Relaxed structures from a DFT study of Te on Si's site at the 90° Shockley partial in Si (Fd-3m)

They can include metastable forms and reference structures, such as a clean host or a free molecule. Learned potentials proposed many of the starting structures, and made any amorphous part.

The defect in the dipole's cell (Si575Te), relaxed in r2SCAN:
576
Lattice="18.8433 -18.9121 -0.0004 21.0148 18.9121 -0.0003 0 0 15.3992" pbc="T T T"
Si 16.45 -12.994 0.036
Si 23.083 -12.987 0.045
Si 18.667 -12.205 0.036
Si 25.254 -12.15 0.044
Si 11.923 -9.869 0.026
Si 18.634 -9.845 0
Si 25.224 -9.816 0.001
Si 7.474 -6.658 0.044
Si 9.705 -5.794 0.042
Si 31.808 -2.89 0.008
Si 35.874 0.431 0.002
Si 30.685 5.809 0.004
Si 32.929 6.638 0.029
Si 26.248 9.056 0.003
Si 28.487 9.856 0.025
Si 15.166 12.169 0.018
Si 21.761 12.203 0.025
Si 17.357 12.962 0.012
Si 23.975 12.995 0.04
Si 17.298 15.311 0.003
Si 21.011 -16.151 0.088
Si 16.553 -15.351 0.072
Si 9.698 -3.376 0.065
Si 5.077 -2.749 0.098
Si 38.067 -0.413 0.125
Si 35.349 2.755 0.066
Si 8.645 2.899 0.13
Si 4.343 3.572 0.097
Si 23.884 15.355 0.074
Si 19.464 16.138 0.062
Si 4.752 -0.392 0.248
Si 2.5 0.405 0.169
Si 9.094 0.621 0.528
Si 11.359 0.629 1.429
Si 15.734 -0.4 1.705
Si 19.885 -3.552 1.849
Si 13.146 -3.48 1.827
Si 15.444 -2.747 1.83
Si 22.353 -0.387 1.809
Si 28.819 -0.412 1.786
Si 17.992 0.391 1.777
Si 24.593 0.412 1.79
Si 18.273 2.74 1.831
Si 11.771 2.912 1.79
Si 20.508 3.545 1.85
Si 13.985 3.596 1.812
Si 15.265 -9.882 1.923
Si 21.947 -9.838 1.925
Si 28.514 -9.794 1.879
Si 17.502 -9.082 1.918
Si 10.806 -9.037 1.949
Si 24.144 -9.024 1.921
Si 30.726 -6.795 1.881
Si 17.543 -6.712 1.882
Si 24.167 -6.676 1.891
Si 32.899 -5.973 1.941
Si 13.08 -5.862 1.879
Si 19.776 -5.913 1.881
Si 26.373 -5.89 1.876
Si 26.457 -3.541 1.858
Si 28.672 -2.79 1.866
Si 22.118 -2.741 1.851
Si 24.934 2.754 1.862
Si 27.23 3.496 1.869
Si 14.047 5.935 1.852
Si 20.623 5.904 1.879
Si 27.313 5.871 1.903
Si 29.576 6.626 1.943
Si 16.254 6.7 1.872
Si 22.855 6.697 1.891
Si 9.682 6.803 1.869
Si 16.278 9.044 1.905
Si 29.599 9.029 1.95
Si 22.895 9.059 1.92
Si 11.901 9.804 1.878
Si 18.477 9.842 1.914
Si 25.126 9.846 1.932
Si 18.451 12.195 1.945
Si 17.7 -16.141 1.999
Si 19.898 -15.347 2.005
Si 19.787 -12.992 1.965
Si 15.268 -12.269 1.952
Si 21.985 -12.193 1.964
Si 10.824 -6.63 1.955
Si 6.321 -5.888 1.975
Si 32.825 -3.631 1.979
Si 6.253 -3.516 2.01
Si 35.044 -2.987 1.975
Si 8.472 -2.651 2.025
Te 34.49 -0.456 2.009
Si 31.07 0.3 2.044
Si 31.688 2.609 1.962
Si 5.441 2.769 2.031
Si 34.043 3.363 1.975
Si 7.567 3.664 2.042
Si 34.042 5.79 1.957
Si 7.505 5.995 1.973
Si 25.11 12.215 1.961
Si 20.65 12.987 1.957
Si 20.56 15.34 1.991
Si 22.75 16.147 2.007
Si 1.441 -0.404 2.09
Si 39.055 0.415 2.07
Si 5.819 0.423 2.196
Si 8.095 -0.312 2.386
Si 12.372 -0.307 3.425
Si 14.663 0.403 3.605
Si 12.025 -2.65 3.744
Si 19.055 -0.405 3.717
Si 25.559 -0.396 3.747
Si 21.3 0.407 3.743
Si 27.767 0.363 3.696
Si 14.989 2.747 3.731
Si 10.77 3.761 3.74
Si 18.626 -9.853 3.847
Si 25.221 -9.821 3.849
Si 14.156 -9.066 3.843
Si 20.841 -9.057 3.844
Si 27.416 -9.045 3.806
Si 14.19 -6.681 3.807
Si 20.87 -6.699 3.811
Si 27.414 -6.726 3.797
Si 29.632 -6.051 3.792
Si 16.443 -5.913 3.802
Si 23.081 -5.894 3.811
Si 29.636 -3.746 3.777
Si 16.543 -3.548 3.763
Si 23.176 -3.541 3.782
Si 18.803 -2.758 3.771
Si 25.39 -2.75 3.777
Si 28.292 2.684 3.826
Si 21.586 2.757 3.778
Si 17.211 3.534 3.759
Si 23.843 3.552 3.791
Si 17.317 5.891 3.793
Si 23.956 5.913 3.818
Si 10.775 6.067 3.782
Si 12.995 6.74 3.783
Si 19.533 6.691 3.807
Si 26.208 6.684 3.832
Si 19.571 9.049 3.837
Si 12.997 9.06 3.804
Si 15.193 9.839 3.829
Si 21.786 9.842 3.849
Si 21.013 -16.152 3.937
Si 16.535 -15.362 3.907
Si 16.439 -13.003 3.88
Si 23.082 -12.99 3.894
Si 18.658 -12.213 3.88
Si 25.253 -12.155 3.892
Si 11.919 -9.874 3.868
Si 7.475 -6.659 3.894
Si 9.706 -5.794 3.892
Si 9.699 -3.377 3.914
Si 31.761 -2.867 3.942
Si 5.079 -2.75 3.947
Si 35.323 2.746 3.908
Si 30.634 3.398 3.918
Si 4.344 3.57 3.945
Si 30.675 5.803 3.895
Si 32.922 6.63 3.88
Si 26.247 9.06 3.857
Si 28.488 9.855 3.877
Si 15.158 12.176 3.863
Si 21.763 12.201 3.88
Si 17.348 12.971 3.879
Si 23.976 12.993 3.891
Si 23.886 15.352 3.927
Si 19.45 16.142 3.922
Si 37.982 -0.416 3.984
Si 2.508 0.405 4.017
Si 8.646 2.899 3.98
Si 17.282 15.322 3.954
Si 4.759 -0.393 4.096
Si 35.74 0.412 4.111
Si 31.169 -0.615 4.278
Si 9.096 0.621 4.377
Si 11.36 0.63 5.278
Si 28.985 -0.636 5.393
Si 15.733 -0.4 5.559
Si 17.991 0.39 5.637
Si 11.771 2.912 5.64
Si 28.515 -9.791 5.729
Si 30.728 -6.782 5.726
Si 17.551 -6.699 5.733
Si 24.15 -6.7 5.739
Si 13.082 -5.863 5.728
Si 19.783 -5.906 5.734
Si 26.354 -5.934 5.722
Si 26.405 -3.601 5.702
Si 13.147 -3.48 5.677
Si 19.888 -3.547 5.704
Si 28.615 -2.923 5.685
Si 15.445 -2.747 5.682
Si 22.12 -2.74 5.709
Si 22.344 -0.387 5.686
Si 24.576 0.418 5.689
Si 18.273 2.739 5.684
Si 24.926 2.76 5.725
Si 20.507 3.545 5.706
Si 13.984 3.596 5.664
Si 14.046 5.935 5.704
Si 20.622 5.904 5.732
Si 16.252 6.701 5.719
Si 22.854 6.697 5.747
Si 9.683 6.805 5.719
Si 16.276 9.046 5.75
Si 11.899 9.814 5.727
Si 17.689 -16.146 5.84
Si 19.888 -15.351 5.848
Si 13.079 -13.027 5.809
Si 19.78 -12.997 5.811
Si 15.307 -12.219 5.802
Si 21.978 -12.201 5.811
Si 15.286 -9.848 5.773
Si 21.938 -9.848 5.774
Si 17.518 -9.062 5.768
Si 10.809 -9.039 5.798
Si 24.133 -9.041 5.77
Si 10.826 -6.631 5.803
Si 32.909 -5.979 5.796
Si 6.322 -5.889 5.825
Si 32.848 -3.648 5.846
Si 31.925 2.671 5.835
Si 27.217 3.513 5.751
Si 34.158 3.513 5.836
Si 27.309 5.883 5.766
Si 7.506 5.997 5.823
Si 29.572 6.639 5.814
Si 29.598 9.037 5.807
Si 22.896 9.059 5.773
Si 18.477 9.84 5.764
Si 25.127 9.846 5.787
Si 18.45 12.191 5.801
Si 25.111 12.215 5.813
Si 20.646 12.992 5.805
Si 20.558 15.348 5.846
Si 6.254 -3.517 5.86
Si 34.983 -2.774 5.853
Si 8.473 -2.651 5.874
Si 1.435 -0.403 5.924
Si 39.044 0.41 5.903
Si 5.442 2.77 5.88
Si 7.568 3.666 5.891
Si 22.75 16.149 5.854
Si 34.579 -0.432 5.978
Si 5.824 0.424 6.044
Si 32.282 0.326 6.096
Si 8.098 -0.312 6.235
Si 12.368 -0.307 7.275
Si 28.055 0.299 7.418
Si 25.748 -0.395 7.536
Si 14.658 0.403 7.456
Si 29.64 -6.046 7.647
Si 29.643 -3.742 7.627
Si 16.546 -3.544 7.615
Si 23.198 -3.53 7.635
Si 18.806 -2.755 7.626
Si 12.025 -2.65 7.593
Si 25.42 -2.739 7.625
Si 19.058 -0.403 7.579
Si 21.305 0.406 7.615
Si 14.986 2.747 7.582
Si 28.382 2.655 7.632
Si 21.587 2.757 7.635
Si 17.207 3.536 7.608
Si 10.769 3.762 7.591
Si 17.315 5.892 7.641
Si 10.774 6.068 7.633
Si 12.992 6.746 7.633
Si 16.455 -12.99 7.731
Si 23.082 -12.989 7.743
Si 18.669 -12.203 7.731
Si 25.253 -12.154 7.742
Si 11.926 -9.856 7.723
Si 18.635 -9.843 7.698
Si 25.222 -9.82 7.7
Si 14.164 -9.054 7.694
Si 20.85 -9.049 7.695
Si 27.418 -9.043 7.659
Si 7.475 -6.655 7.747
Si 14.194 -6.673 7.659
Si 20.881 -6.691 7.663
Si 27.42 -6.723 7.651
Si 16.448 -5.907 7.654
Si 23.095 -5.886 7.662
Si 9.707 -5.794 7.741
Si 30.717 3.383 7.748
Si 23.845 3.551 7.655
Si 30.708 5.797 7.735
Si 23.956 5.912 7.674
Si 19.53 6.692 7.657
Si 26.21 6.683 7.695
Si 32.942 6.658 7.734
Si 19.57 9.049 7.686
Si 12.995 9.067 7.655
Si 26.248 9.06 7.713
Si 15.196 9.831 7.678
Si 21.784 9.846 7.698
Si 28.488 9.861 7.732
Si 15.169 12.164 7.711
Si 21.761 12.205 7.727
Si 17.345 12.991 7.721
Si 23.974 12.997 7.739
Si 21.01 -16.151 7.781
Si 16.555 -15.35 7.761
Si 9.699 -3.377 7.764
Si 31.779 -2.883 7.787
Si 5.079 -2.748 7.794
Si 37.975 -0.399 7.817
Si 35.726 0.404 7.837
Si 35.359 2.757 7.762
Si 8.644 2.9 7.83
Si 4.342 3.571 7.792
Si 17.261 15.343 7.76
Si 23.886 15.355 7.774
Si 19.435 16.154 7.765
Si 4.758 -0.391 7.938
Si 2.508 0.407 7.853
Si 31.345 -0.599 8.142
Si 9.094 0.622 8.227
Si 11.357 0.63 9.129
Si 29.135 -0.589 9.287
Si 15.727 -0.399 9.409
Si 13.145 -3.478 9.528
Si 28.672 -2.875 9.541
Si 15.443 -2.746 9.532
Si 22.433 -0.387 9.515
Si 17.982 0.393 9.487
Si 24.713 0.395 9.504
Si 18.268 2.742 9.534
Si 11.77 2.912 9.49
Si 13.982 3.599 9.514
Si 15.295 -9.838 9.623
Si 21.949 -9.838 9.625
Si 28.516 -9.789 9.582
Si 17.526 -9.054 9.618
Si 24.144 -9.027 9.621
Si 30.733 -6.773 9.585
Si 17.559 -6.692 9.584
Si 24.17 -6.682 9.59
Si 32.922 -5.987 9.64
Si 13.082 -5.859 9.579
Si 19.792 -5.899 9.584
Si 26.375 -5.904 9.575
Si 26.449 -3.563 9.555
Si 19.902 -3.541 9.553
Si 22.14 -2.735 9.559
Si 24.972 2.745 9.561
Si 20.501 3.548 9.555
Si 27.277 3.463 9.579
Si 27.334 5.85 9.604
Si 14.044 5.939 9.554
Si 20.619 5.905 9.58
Si 16.252 6.698 9.569
Si 22.85 6.702 9.595
Si 9.682 6.806 9.57
Si 16.279 9.04 9.597
Si 22.894 9.063 9.621
Si 11.899 9.822 9.581
Si 18.476 9.844 9.611
Si 25.123 9.853 9.635
Si 18.449 12.197 9.638
Si 17.705 -16.141 9.69
Si 19.899 -15.345 9.699
Si 13.096 -13.015 9.66
Si 19.79 -12.989 9.662
Si 15.321 -12.208 9.652
Si 21.986 -12.193 9.662
Si 10.811 -9.031 9.65
Si 10.826 -6.626 9.656
Si 6.32 -5.883 9.674
Si 32.875 -3.661 9.686
Si 6.253 -3.512 9.709
Si 35.006 -2.766 9.683
Si 8.473 -2.651 9.724
Si 39.068 0.414 9.726
Si 31.969 2.66 9.687
Si 5.438 2.771 9.73
Si 34.184 3.527 9.679
Si 7.565 3.666 9.742
Si 7.504 5.998 9.674
Si 29.59 6.628 9.653
Si 29.605 9.032 9.653
Si 25.109 12.221 9.661
Si 20.646 12.996 9.652
Si 20.555 15.351 9.682
Si 22.749 16.15 9.7
Si 1.447 -0.4 9.764
Si 34.696 -0.409 9.778
Si 32.445 0.329 9.939
Si 5.818 0.424 9.892
Si 8.094 -0.312 10.084
Si 12.365 -0.307 11.126
Si 14.653 0.403 11.306
Si 12.023 -2.65 11.444
Si 19.075 -0.402 11.41
Si 25.822 -0.38 11.418
Si 28.185 0.265 11.401
Si 21.333 0.403 11.429
Si 14.985 2.748 11.431
Si 10.768 3.762 11.441
Si 18.642 -9.837 11.548
Si 14.167 -9.051 11.544
Si 20.856 -9.042 11.545
Si 27.423 -9.03 11.51
Si 14.196 -6.671 11.509
Si 20.89 -6.684 11.513
Si 27.431 -6.706 11.504
Si 29.648 -6.012 11.503
Si 16.45 -5.904 11.503
Si 23.105 -5.876 11.512
Si 29.674 -3.701 11.496
Si 16.549 -3.542 11.463
Si 23.219 -3.52 11.485
Si 18.81 -2.753 11.471
Si 25.444 -2.718 11.479
Si 28.405 2.638 11.499
Si 21.596 2.756 11.471
Si 17.206 3.538 11.46
Si 23.855 3.545 11.479
Si 17.314 5.894 11.493
Si 23.96 5.908 11.511
Si 10.773 6.068 11.483
Si 12.991 6.748 11.484
Si 19.53 6.693 11.506
Si 26.213 6.678 11.521
Si 19.57 9.049 11.532
Si 12.994 9.07 11.507
Si 15.199 9.823 11.526
Si 21.783 9.847 11.547
Si 21.01 -16.148 11.635
Si 16.569 -15.342 11.609
Si 16.464 -12.983 11.581
Si 23.084 -12.985 11.595
Si 18.677 -12.196 11.582
Si 25.256 -12.148 11.593
Si 11.929 -9.853 11.573
Si 25.227 -9.812 11.551
Si 7.473 -6.653 11.592
Si 9.705 -5.793 11.593
Si 9.697 -3.376 11.615
Si 31.824 -2.867 11.613
Si 5.079 -2.747 11.644
Si 35.816 0.421 11.641
Si 35.378 2.764 11.605
Si 30.733 3.381 11.585
Si 4.342 3.573 11.645
Si 30.718 5.795 11.579
Si 32.949 6.662 11.581
Si 26.249 9.057 11.551
Si 28.487 9.863 11.572
Si 15.177 12.151 11.554
Si 21.761 12.205 11.573
Si 17.351 12.985 11.565
Si 23.974 12.998 11.589
Si 17.272 15.335 11.589
Si 23.886 15.357 11.62
Si 19.445 16.153 11.608
Si 38.033 -0.395 11.652
Si 2.506 0.408 11.703
Si 8.642 2.9 11.68
Si 4.756 -0.39 11.79
Si 31.454 -0.566 11.888
Si 9.089 0.622 12.078
Si 11.354 0.629 12.98
Si 15.734 -0.4 13.252
Si 17.993 0.391 13.323
Si 24.667 0.404 13.324
Si 11.769 2.911 13.34
Si 28.516 -9.786 13.431
Si 30.728 -6.761 13.439
Si 17.559 -6.691 13.433
Si 24.174 -6.676 13.441
Si 13.082 -5.861 13.43
Si 19.792 -5.899 13.432
Si 26.38 -5.89 13.427
Si 13.146 -3.479 13.378
Si 19.901 -3.54 13.399
Si 26.466 -3.546 13.41
Si 28.69 -2.846 13.42
Si 15.444 -2.746 13.38
Si 22.139 -2.734 13.402
Si 29.29 -0.575 13.37
Si 22.407 -0.385 13.353
Si 18.274 2.741 13.379
Si 24.951 2.751 13.4
Si 20.509 3.546 13.397
Si 27.243 3.491 13.397
Si 13.982 3.597 13.363
Si 14.046 5.935 13.401
Si 20.622 5.905 13.427
Si 27.32 5.867 13.44
Si 16.252 6.702 13.422
Si 22.855 6.697 13.439
Si 9.683 6.808 13.42
Si 11.897 9.83 13.432
Si 17.699 -16.14 13.546
Si 13.101 -13.009 13.51
Si 19.788 -12.989 13.515
Si 15.324 -12.205 13.502
Si 21.985 -12.191 13.514
Si 15.296 -9.837 13.474
Si 21.95 -9.836 13.476
Si 17.526 -9.053 13.468
Si 10.81 -9.036 13.501
Si 24.146 -9.022 13.471
Si 10.826 -6.63 13.506
Si 32.929 -6.005 13.481
Si 6.319 -5.887 13.524
Si 32.885 -3.688 13.509
Si 35.012 -2.787 13.51
Si 34.784 -0.425 13.548
Si 31.981 2.683 13.524
Si 34.193 3.536 13.521
Si 7.506 5.999 13.524
Si 29.575 6.643 13.48
Si 16.277 9.045 13.454
Si 29.599 9.04 13.493
Si 22.895 9.059 13.468
Si 18.479 9.838 13.46
Si 25.126 9.846 13.48
Si 18.455 12.187 13.481
Si 25.109 12.216 13.509
Si 20.649 12.992 13.502
Si 20.563 15.347 13.525
Si 19.896 -15.345 13.555
Si 6.251 -3.515 13.56
Si 8.47 -2.65 13.575
Si 1.456 -0.399 13.623
Si 32.602 0.386 13.645
Si 39.078 0.417 13.583
Si 5.439 2.771 13.581
Si 7.566 3.667 13.592
Si 22.754 16.15 13.551
Si 5.812 0.424 13.746
Si 8.089 -0.312 13.936
Si 12.37 -0.307 14.974
Si 27.96 0.334 15.154
Si 14.661 0.403 15.152
Si 16.545 -3.546 15.311
Si 23.202 -3.527 15.334
Si 18.805 -2.756 15.317
Si 25.422 -2.725 15.326
Si 12.024 -2.65 15.293
Si 31.307 -0.622 15.259
Si 19.063 -0.404 15.257
Si 25.689 -0.376 15.267
Si 21.311 0.406 15.272
Si 14.989 2.747 15.279
Si 28.324 2.676 15.325
Si 21.591 2.756 15.321
Si 17.211 3.536 15.307
Si 23.85 3.547 15.329
Si 10.769 3.762 15.29
Si 17.317 5.893 15.342
Si 10.775 6.067 15.331
Si 12.994 6.743 15.33
Si 14.159 -9.062 15.394
Si 20.849 -9.048 15.396
Si 27.419 -9.035 15.359
Si 14.192 -6.679 15.359
Si 20.881 -6.69 15.362
Si 27.421 -6.713 15.353
Si 29.634 -6.023 15.368
Si 16.445 -5.91 15.352
Si 23.095 -5.881 15.36
Si 29.655 -3.712 15.362
Si 30.65 3.408 15.384
Si 23.958 5.909 15.362
Si 19.533 6.692 15.355
Si 26.212 6.677 15.372
Si 19.571 9.05 15.384
Si 12.997 9.064 15.35
Si 15.196 9.834 15.384
Si 21.785 9.844 15.396
